compound, functional, remark, "E_form (neutral, fcc Pt reference) [eV]"
Pt adatom defect in free-standing monolayer WSe2 (2H phase), rev-vdW-DF2, not checked against measurements, 3.21